First-principles data

According to HSE06, neutral interstitial Na in Na₅H₄F (space group R3̄m, #166) (supercell of 30 atoms) (remark: doubtful) has a calculated widest gap near the Fermi level of 3.886 eV, a net spin moment of the cell of 0.500 μB and a largest spin moment on one atom of 0.024 μB.
At the vdW-DF2 level, a neutral F vacancy (5-fold site) in Cs2AgF5 (space group P4/mmm) (32-atom cell) (remark: doubtful: the moment doesn't fit the electron count, so bands are partly filled on this k-mesh) shows a calculated widest gap near the Fermi level of 2.728 eV and a calculated gap between filled and empty levels of 0.000 eV.
At the BEEF-vdW level, a (010)-oriented surface of Ti₃VC₂N₂ (space group Cm, #8) (7.4 Å thick layer) shows a density of states within about 0.2 eV of the Fermi level of 0.485 states/eV per atom.
According to BEEF-vdW, a (100)-oriented surface of PdAu₄Ag₃ (space group I4/mmm, #139) (10.1 Å thick layer) has a work function of 4.95 eV.
According to r²SCAN+D3(BJ), a neutral S-on-Sn antisite (site 3 of 3) in TiSn₃S₈ (space group P3m1, #156) (supercell of 48 atoms) (remark: doubtful: the cells may differ in a second way, such as a distortion that only some of them made, so their differences needn't come from the stated change) has a largest shift of a host atom of 0.189 Å.
At the mBEEF level, the (100) surface of InAlS2 (space group C2) (20.0 Å film) shows a calculated band gap of 1.37 eV.
According to LDA, a W substitutional on Mo in Cs₃MoO₃F₃ (space group R3, #146) (1 out of 4) (remark: doubtful: it includes the strain energy of another functional's geometry) has a substitution energy of -0.60 eV.
At the PBEsol level, IrPt₆Ag (space group P4/mmm, #123) shows a density of states within about 0.4 eV of the Fermi level of 1.281 states/eV per atom.
According to LDA, a Sn substitutional on Ga in GaAl₅ (space group P6̄m2, #187) (1 out of 4) has a density of states within about 0.4 eV of the Fermi level of 0.405 states/eV per atom.
At the PBEsol level, a (112̄0)-oriented surface of Th₂N₂Se (space group P3̄m1, #164) (4.0 Å thick layer) shows an ionization energy of 4.07 eV.
According to r2SCAN, Ca4Rh2Zn3 (space group C2/m) has a volume of 23.3 Å³ per atom.
At the optB88-vdW level, W₃Si₅Ge (space group C2, #5) shows a volume of 14.1 Å³ per atom.